DFT results

## RbMgTlF$_{4}$ (I4mm), (001)-plane biaxial strain: -1.2%
r²SCAN results
lowest optical phonon frequency at Γ (imaginary shown as negative): 54.70 cm⁻¹
orientationally averaged electronic relative permittivity ε$_{r}$,∞: 2.649
zero-frequency electronic refractive index (directional average): 1.628
double refraction (n$_{e}$ − n$_{o}$): -0.060

## rutile SnO$_{2}$, +1.6% strain along [110], no Poisson relaxation
AM05 results
lowest optical phonon frequency at Γ (imaginary shown as negative): 119.8 cm⁻¹

## In$_{4}$AlGaN$_{6}$ (Pm), +2% [100] uniaxial strain
GGA-PBEsol results
lowest optical phonon frequency at Γ (imaginary shown as negative): 75.52 cm⁻¹

## YAl2B2N5 (Imm2)
r²SCAN results
lowest optical phonon frequency at Γ (imaginary shown as negative): -157.3 cm⁻¹

## Ba2LuPO6 (Fm-3m), -0.8% biaxial strain in the (001) plane
GGA-PBEsol results
lowest optical phonon frequency at Γ (imaginary shown as negative): 136.4 cm⁻¹
orientationally averaged electronic relative permittivity ε$_{r}$,∞: 4.545
zero-frequency electronic refractive index (directional average): 2.132
double refraction (n$_{e}$ − n$_{o}$): 0.001

## MgCd$_{2}$Te$_{3}$ (Cc)
GGA-PBEsol results
lowest optical phonon frequency at Γ (imaginary shown as negative): 29.13 cm⁻¹

## Hf$_{2}$MoSiC$_{4}$ (P3m1), +1.5% [1$\bar{1}$00] uniaxial strain
r²SCAN results
lowest optical phonon frequency at Γ (imaginary shown as negative): 36.53 cm⁻¹

## BaAg$_{2}$SiS$_{4}$ (I222)
SevenNet-0 (machine-learned potential) results
lowest optical phonon frequency at Γ (imaginary shown as negative): 39.47 cm⁻¹

## Sr3Cr2O6 (I4/mmm)
GGA-PBEsol results
lowest optical phonon frequency at Γ (imaginary shown as negative): 89.37 cm⁻¹

## Ba3VSe5 (I4/mcm)
r²SCAN results
lowest optical phonon frequency at Γ (imaginary shown as negative): 40.79 cm⁻¹

## SnGeSiO$_{6}$ (P312), -4.5% biaxial strain in (0001), no Poisson relaxation
rigid-ion Morse (force field) results
lowest optical phonon frequency at Γ (imaginary shown as negative): 239.1 cm⁻¹

## CoAgSn$_{4}$ (P4/mmm), lattice parameters set to CoCuSn$_{4}$ values
r²SCAN results
lowest optical phonon frequency at Γ (imaginary shown as negative): 78.95 cm⁻¹